Calculated properties

| crystal | symmetry | method | remark | bulk elastic modulus [GPa] |
|---|---|---|---|---|
| InFeVBr6 | P312, No. 149 | PBEsol | not the ground state | 17 |
| Ca3LaPd2Zn4 | C2 | r2SCAN | - | 56 |
| La2PtZnSi2 | P-6m2, No. 187 | PET-OMAD-S (machine-learned potential) | - | 83 |
| In3GaAlSb5 | Imm2, No. 44 | PBEsol | - | 46 |
| RbLiMoO4 | I-4, No. 82 | AM05 | - | 20 |
| TaW3 | P2/m, No. 10 | PBEsol | - | 295 |
| Tl2ZrCl4Br2 | C2/m, No. 12 | PBEsol | - | 11 |
| VAu2 | I4/mmm, No. 139 | HSE06 | not the ground state | 122 |
| Ti3STe5 | P3m1, No. 156 | r2SCAN+rVV10 | - | 31 |
| MgTiIrRh | F-43m, No. 216 | HISS | - | 216 |
| RuRh2Pd | P4/mmm | MACE-MPA-0 (machine-learned potential) | - | 248 |
| MoRuAg | I4mm | HSE06 | - | 165 |
| ZrHfO4 | I41/a, No. 88 | PET-OMAD-S (machine-learned potential) | - | 182 |
| K2SnSeTe | P21/m, No. 11 | PBEsol | - | 15 |
| NbCu3 | P4/mmm, No. 123 | PET-OMAD-S (machine-learned potential) | - | 150 |
| ScGe2TaO6 | Amm2, No. 38 | PBEsol | - | 108 |